We ran DFT-r2SCAN on the As-Cl pair (As(Si)–Cl(C)) in 4H-SiC [#186] (on the hexagonal site of C and the hexagonal site of Si, net spin 0 μB at charge +2 and 1 μB at charge +1, in a metastable form at charge +2) (remark: depends on the cell's size; such energies were too low in their lab check) and found that its vertical emission energy if radiative (electron capture at charge +2) is 0.54 eV, its vertical photoionization energy (electron release from charge +1) is 1.50 eV, its vertical emission energy if radiative (hole capture at charge +1) is 1.11 eV and its vertical photoionization energy (hole release from charge +2) is 2.07 eV.

When substitutional Ir on the Zr site (Ir(Zr)) in monoclinic ZrO₂ (net spin 1 μB at charge 0 and 0 μB at charge -1) is calculated with HISS (remark: such values missed their lab check), the vertical emission energy if radiative (electron capture at charge 0) is 2.15 eV and the vertical photoionization energy (electron release from charge -1) is 3.93 eV.

When an interstitial C atom (Cᵢ) in diamond cubic Si (net spin 1 μB at charge +1 and 0 μB at charge 0) is calculated with DFT-HSE06 (remark: such energies were too low in their lab check), the vertical emission energy if radiative (electron capture at charge +1) is 0.71 eV, the vertical photoionization energy (electron release from charge 0) is 0.92 eV, the vertical emission energy if radiative (hole capture at charge 0) is 0.22 eV and the vertical photoionization energy (hole release from charge +1) is 0.43 eV.